Computed values

Li-Sc-Ir compound LiSc2Ir [#225] by r2SCAN => states at the Fermi level per eV per atom of its element (Sc 3d) 0.74, states at the Fermi level per eV per atom of its element (Ir 5d) 0.11
Y2CrAuC [P4/mmm] by r2SCAN => bulk modulus 105 GPa
Ag2 Au1 Sb1 Se4 [#82] by r2SCAN+rVV10 => mean Bader basin volume (Ag) 23.6 Å³, mean Bader basin volume (Au) 27.0 Å³, mean Bader basin volume (Sb) 24.1 Å³, mean Bader basin volume (Se) 29.3 Å³
Ni-Cu-Zn compound Ni5CuZn6 [#65] by r2SCAN => interband ε2 (3 eV) 7.6, interband ε2 (5 eV) 6.3